DFT results

* SrPtZn (space group P63/mmc), (11-20) surface, 6.5 Å film: AM05 electron work function 2.53 eV